initially bare wurtzite ZnO(10-10) after substituting 2 Br for each of 6.0 O per nm², 1.34 nm² cell by r2SCAN+rVV10 → mean Bader charge of added Br bonded to 2 Zn -0.54 e, average Br–Zn distance for added Br with 2 bonded Zn neighbours 2.433 angstrom
C [Fd-3m], B on C's site next to interstitial H, in its lowest form at each charge by r2SCAN meta-GGA (remark: the pair may not be bound) → acceptor ionization energy (-/0) 3.54 eV, pressure coefficient of ε(0/-1) − EV 14 meV/GPa, pressure coefficient of the (0/-1) transition level relative to the conduction band, as depth below the CBM -9 meV/GPa
Mo (110), bare, reaction MoO2Cl2 → MoOCl2* + O* at a full inhibitor layer of N,N-dimethylaniline (bound by PhNMe2 → C8H10N* + ½ H2; 2.0 per nm²), 1.54 nm² cell, gas at 10 Pa by transition-state theory on rev-vdW-DF2//r2SCAN+rVV10 (remark: not checked against measurements; an unconfirmed saddle; the product can fall back, so it assumes a further step that takes 1 s; with estimated vibrations) → log10(net TOF / s⁻¹) at 250 °C, without competing reactions -4.6, log10(net TOF / s⁻¹) at 400 °C, without competing reactions -3.6, log10(net TOF / s⁻¹) at 550 °C, without competing reactions -3.0
gaseous ZrCl2Br2, name: dibromodichlorozirconium by B2GP-PLYP-D3(BJ)//ωB97X-D3(BJ) → vertical ionisation energy (VIE) 10.91 eV
amorphous 3:1:2 indium-gallium-zinc oxide, In atom (bonded to 5 O at 2.08 to 2.31 Å), defect-free, quenched sample 6 by HSE06 on r2SCAN geometries (remark: such values missed their lab check, which had only other elements; a learned potential made the glass) → ¹¹⁵In C_Q 230 MHz
rock-salt Al0.75Sc0.25N with 18.8% Ge substitution and 6.25% compensating cation vacancies (both per cation site), stress-free, one quasi-random Al24Sc12Ge9N48 cell by DFT-LDA (remark: the same calculation in r2SCAN+rVV10 missed its lab check) → energy above the wurtzite phase 106.6 meV per formula unit
low-density a-SiO2 with one extra Al atom, charge 0, mean over cells by DD-PBE0 on r2SCAN geometries (remark: not checked against measurements; the glass is a bond-switching model) → energy barrier to migrate 10 Å from the most stable site 2.68 eV
silicon–carbon bond scission by the HF2⁻ ion in water for SiC or SiCO modeled as the cluster SiF3-CH(SiH3)2, 3 further explicit waters, etchant at 1 mol/L, associative path by PBE0-D3(BJ)/SMD//B3LYP-D4 (remark: this method missed its lab check) → G(reactant complex) − G(separated reactants) at 25 °C 28.0 kJ mol⁻¹, G_rel of the 1st TS (forming Si–F bond, 25 °C, zero at separated reactants) 35.4 kJ mol⁻¹, ΔG of the first intermediate (adduct) vs. separated reactants at 25 °C -4.2 kJ mol⁻¹, free energy of the second transition state (Si–F bond formation and hydrogen transfer) with respect to the isolated reactants at 25 °C 29.0 kJ mol⁻¹, Gibbs free energy of the second intermediate (adduct) relative to the separated reactants at 25 °C 22.0 kJ mol⁻¹, Gibbs energy of the third transition state relative to the separated reactants (Si-C breaks and 3 H transfers, 25 °C) 102.2 kJ/mol
gas-phase reaction MoOF4 + SiH(OSiH3)3 → Mo(Si(OSiH3)3)(OH)F4, second reactant: a molecular model of a hydride; surface modeled: silica by transition-state theory with Eckart tunneling on r2SCAN-D4//ωB97X-D3(BJ) (remark: not checked against measurements) → log₁₀ of the rate coefficient in cm³ molecule⁻¹ s⁻¹ at 100 °C in the high-pressure limit -43.1, log₁₀ of the rate coefficient in cm³ molecule⁻¹ s⁻¹ at 200 °C in the high-pressure limit -37.3, log₁₀ of the rate coefficient in cm³ molecule⁻¹ s⁻¹ at 300 °C in the high-pressure limit -33.4, log₁₀ of the rate coefficient in cm³ molecule⁻¹ s⁻¹ at 400 °C in the high-pressure limit -30.6
Si-terminated C54 TiSi2(011) with a flat, clean surface, cut with its top layer 1.04 Å above the next (Si) layer, primitive surface cell, with a the shortest axis and c the longest by LAK + Boltzmann transport (remark: the same calculation in r2SCAN missed its lab check on pure metals) → 1 − p, with p the Fuchs specularity parameter (0 for specular reflection) 0.335, Δρ·d per surface, thick-film limit, averaged over current directions 8.05 μΩ cm nm, resistivity size-effect coefficient per surface, Δρ × t, thick-film limit, transport along [100] 4.42 μΩ cm nm, resistivity size-effect coefficient per surface, Δρ × t, thick-film limit, transport along [01-1] 11.65 μΩ cm nm, complement of the specularity parameter, 1 - p, before structural relaxation (0 for specular scattering) 0.303, slope of film resistivity versus inverse thickness per surface, thick-film limit, if surface scattering were fully diffuse 24.04 μΩ cm nm
AlP [F-43m], shifted antiphase boundary on (110), after sliding sideways from the ideal structure, repeated every 30 Å by r2SCAN meta-GGA (remark: not checked against measurements; a shift away from the gap comes only from the repetition) → computed BGN 0.174 eV, valence band edge shift with respect to the perfect crystal 0.207 eV, ΔEc relative to the perfect crystal (positive = higher in energy) 0.033 eV
a-InGaZnO4 cooled at a rate of 270 × 10¹² K/s, In atom (bonded to 5 O and 1 H; to 6 O without the defect; 2.08 Å from the defect) at an O vacancy holding two H (charge 0; as two H on metals; the missing O was bonded to 2 In and 2 Zn; nearest metals Zn at 1.8 Å, Zn at 2.0 Å, In at 2.2 Å, Ga at 3.4 Å and Ga at 3.5 Å) by r2SCAN meta-GGA (remark: such values missed their lab check, which had only other elements; a learned potential made the glass; includes a lasting rearrangement of the glass) → ¹¹⁵In C_Q 233 MHz, electric field gradient asymmetry parameter 0.83
protonolysis reaction NiCl2(g) + N2H4(g) → Ni(NH2NH)Cl(g) + HCl(g) by collision-limit rate theory on ωB97M-V//ωB97X-D3(BJ) (remark: this method missed its lab check on rates; no saddle was found, and the real rate may be far lower; a ground state's spin is unsure; the pair may be trapped as a complex) → log10 of an upper limit on the reaction probability per collision at 100 °C in the high-pressure limit -6.5, log10 of an upper limit on the reaction probability per collision at 200 °C in the high-pressure limit -5.0, log10 of an upper limit on the reaction probability per collision at 300 °C in the high-pressure limit -4.0, log10 of an upper limit on the reaction probability per collision at 400 °C in the high-pressure limit -3.3
amorphous 2:1:3 indium-gallium-zinc oxide, O atom (bonded to 2 In and 1 Ga; to 3 In and 1 Ga without the defect; 3.45 Å from the defect) at an O vacancy holding one H (charge +1; as H on metal; the missing O was bonded to 1 In and 2 Zn; nearest metals Zn at 2.0 Å, Zn at 2.2 Å, In at 2.5 Å, Zn at 3.0 Å and In at 3.1 Å) by r2SCAN meta-GGA (remark: such values missed their lab check; a learned potential made the glass) → ¹⁷O quadrupolar coupling constant C_Q -3.15 MHz, electric field gradient asymmetry parameter 0.76
WF3⁺ + OH⁻ channel in the electron-impact ion-pair dissociation of gas-phase WF3(OH) by ωB97M-V//ωB97X-D3(BJ) (remark: not checked against measurements; a ground state's spin is unsure; spin-contaminated) → thermodynamic threshold energy at 0 K 11.30 eV
gas-phase EI fragmentation pathway SiH2(NCO) + e⁻ → [SiH2]⁺ + NCO + 2e⁻ by B2GP-PLYP-D3(BJ)//ωB97X-D3(BJ) (remark: not checked against measurements) → thermodynamic threshold energy at 0 K 13.08 eV
wurtzite AlN with Ga on 66.7% of the cation sites, stress-free, one quasi-random Ga32Al16N48 cell, single domain by DFT (PBEsol) (remark: not checked against measurements) → stiffness matrix element C11 354 GPa, stiffness matrix element C12 131 GPa, stiffness matrix element C13 96 GPa, stiffness matrix element C33 381 GPa, stiffness matrix element C44 96 GPa
isolated system of one neutral chlorine atom and one neutral cesium atom, lowest electronic state found, relative to the separate atoms by scalar-relativistic Hartree-Fock (remark: not checked against measurements) → E_int at R = 1.2 Å 90.10 eV, E_int at R = 1.3 Å 62.60 eV, E_int at R = 1.4 Å 43.49 eV, E_int at R = 1.5 Å 30.48 eV, E_int at R = 1.6 Å 21.50 eV, E_int at R = 1.8 Å 10.21 eV
a 2-atom Cu cluster on monolayer MoTe2, unreacted with the surface by r2SCAN+rVV10 (remark: this method missed its lab check) → energy of the heaped or upright form less the flat-lying form 0.09 eV
an antiparallel bilayer of HfSe2 sliding from AbC AcB to AbC BaC stacking, under a vertical pressure of 2 GPa, sites lettered from the bottom, anions in capitals by rev-vdW-DF2 (remark: not checked against measurements; sensitive to the choice of valence shells) → shear-type domain boundary energy (Frenkel-Kontorova) 0.890 eV/nm, tensile domain wall energy (Frenkel-Kontorova model) 1.392 eV/nm, tensile soliton width (Frenkel-Kontorova model) 5.01 nm
gaseous Cu(NEtMe), name: (ethylmethylamido)copper by binary-encounter-Bethe (BEB) theory on Hartree-Fock orbitals with an ωB97M-V threshold (remark: not checked against measurements; Hartree-Fock's electronic state may differ from DFT's) → k_ion (Maxwellian electrons, kBT = 2 eV) 8.7e-16 m³/s, k_ion (Maxwellian electrons, kBT = 3 eV) 4.4e-15 m³/s, k_ion (Maxwellian electrons, kBT = 5 eV) 2.1e-14 m³/s, k_ion (Maxwellian electrons, kBT = 10 eV) 9.7e-14 m³/s
calcium fluoride [Fm-3m], fluorite-type structure, in shear on (001) along [100], other stresses relaxed by r2SCAN meta-GGA → τ_true(γ = 1.4%) 0.49 GPa, τ_true(γ = 3.5%) 1.23 GPa, τ_true(γ = 7%) 2.46 GPa, τ_true(γ = 10.5%) 3.70 GPa, τ_true(γ = 14%) 4.91 GPa, τ_true(γ = 17.5%) 6.12 GPa
Sc/W co-substituted HfO2 (monoclinic, P21/c) with cation fractions of 6.25% and 3.12%, respectively, stress-free, one quasi-random Hf29Sc2WO64 cell by r2SCAN+rVV10 → effective number of nearest neighbors of O 3.4, average bond length of O 2.119 angstrom
amorphous In-Ga oxide (In:Ga = 1:5), H atom (neighbours Ga at 1.88 Å (which has 3 O), In at 2.38 Å (5 O); nearest O at 2.54 and 2.55 Å; H at 0.936 Å) at an O vacancy holding two H (charge +1; as H2; the missing O was bonded to 1 In and 2 Ga; nearest metals Ga at 1.9 Å, Ga at 2.2 Å, In at 2.4 Å, Ga at 3.3 Å and Ga at 3.6 Å) by HSE06 on r2SCAN geometries (remark: not checked against measurements; a learned potential made the glass; this form is never the stable one in HSE06) → isotropic ¹H HFCC 277 MHz, ¹H A-tensor principal value (smallest by absolute value) 267 MHz, principal hyperfine parameter Aii of ¹H (second largest in magnitude) 271 MHz, ¹H A-tensor principal value (largest by absolute value) 292 MHz